| formula | symmetry | system | functional | remark | calculated widest gap near the Fermi level [eV] | calculated gap between filled and empty levels [eV] |
|---|---|---|---|---|---|---|
| In4P3Sb | P-43m | neutral In vacancy, 32-atom cell | PBE0 | doubtful | 0.938 | 0.938 |
| Ge1 Mg4 Si1 | P4/mmm, #123 | Li-for-Mg substitution (LiMg), substitution level 1/16 | PBE0 | - | 0.360 | 0.000 |